DFT results

DFT (PBEsol) predicts that rock salt TiN has a mean density of states in a window of roughly ±0.2 eV centred on E_F of 0.398 states/eV per atom, an average electron speed at the Fermi level of 7.427 10⁵ m/s, a modulus of rigidity (Hill average) of 198.3 GPa, a VRH Young's modulus of 488.5 GPa, an elastic stiffness coefficient c11 of 644.3 GPa and an elastic stiffness coefficient c12 of 133.3 GPa. Experiment gives it a shear modulus of 173 GPa (Brillouin scattering), a Young's modulus of 450 GPa (298 K), a C11 of 625 GPa (cubic) and a C12 of 165 GPa (cubic).
PBE+D3(BJ) predicts that SbTaBi₂I₂ (space group P6̄m2) has a mean density of states in a window of roughly ±0.2 eV centred on E_F of 0.688 states/eV per atom.
RPBE predicts that CdMn₃Te₄ (space group P3̄m1) (at 1.5 GPa) (remark: doubtful) has a mean density of states in a window of roughly ±0.2 eV centred on E_F of 0.173 states/eV per atom and an electron spin polarization in an energy window around E_F of 11.95 %.
DFT (PBEsol) predicts that GeSi3C3Sn (space group P3m1) has a mean density of states in a window of roughly ±0.2 eV centred on E_F of 0.241 states/eV per atom.
WC gives MgSiAs2 (space group R-3m) a mean density of states in a window of roughly ±0.2 eV centred on E_F of 0.409 states/eV per atom and an average electron speed at the Fermi level of 6.449 10⁵ m/s.
revPBE gives NiSi₂ (space group Fm3̄m) a mean density of states in a window of roughly ±0.2 eV centred on E_F of 0.291 states/eV per atom and an average electron speed at the Fermi level of 6.577 10⁵ m/s.
DFT (PBEsol) predicts that an isolated sheet of InGaSTe₂ (in the unit cell of InSbSTe₂) has a mean density of states in a window of roughly ±0.2 eV centred on E_F of 0.430 states/eV per atom.
LAK predicts that LaRh₂InBi (space group I4mm) has a mean density of states in a window of roughly ±0.2 eV centred on E_F of 0.588 states/eV per atom.